| Formula | System | Method | Remark | Segregation energy at the most stable site, relative to a substitutional site in bulk NiSi (negative = favorable segregation) [eV] |
|---|---|---|---|---|
| Ni-site P substitution at the coincidence interface joining Pnma NiSi(010) to Ta-terminated WC-type TaN(0001) | interfacial solute density of one atom per 1.42 nm², 5:19 surface cells in coincidence at 7.4°, TaN side strained by 3.5% and -3% | DFT (PBEsol) | not checked against measurements; an idealized interface, with no sites tried inside the TaN | -2.61 |